First-principles data

Within PBEsol ΔSCF on r2SCAN+rVV10 geometries, a surface Mo atom (bonded to 10 Mo, and to S of the adsorbate; 0.1 Å above the adsorbate-free surface's top heavy atom) beside reacted MeSO3H (split into CH3OS (on Mo), O (on Mo) and OH (on Mo)) on bare Mo(110) (coverage 0.89 per nm²) (remark: its lab check passed, but had no case like this; other products may be lower) is found to have a core-level Mo 3d5/2 binding energy (from the Fermi level, calibrated to one measured line) of 227.67 eV and a core-level Mo 3d5/2 binding-energy shift (relative to the substrate's own line) of -0.23 eV.